DFT results

| compound | case | functional | remark | BE(Hf 4f7/2) relative to E_vac of the surface prior to adsorption (single-line experimental calibration) [eV] |
|---|---|---|---|---|
| HfO2(-111) (monoclinic, hydroxylated, 2.3 terminal OH nm⁻² + 2.3 bridging OH nm⁻²) | surface Hf atom (bonded to 7 O; 1.5 Å below the adsorbate-free surface's top heavy atom) beside reacted Ta(NtBu)(NEt2)3 (turned into C16H40N4Ta (with H from the slab, on O)), coverage 0.57 per nm² | HSE06 ΔSCF on r2SCAN+rVV10 geometries | its lab check passed, but had no case like this; its calibration, in a metal, may not carry over; other products may be lower; less sure for a transition metal in a compound | 21.11 |